First-principles data

rev-vdW-DF2 run on Al-terminated NiAl(100) with one Al atom in the surface plane replaced by Ga (remark: this method missed its lab check on pure metals) finished: solute segregation energy (zero at the corresponding site 5.7 Å deep, negative where this site is more stable) = -0.45 eV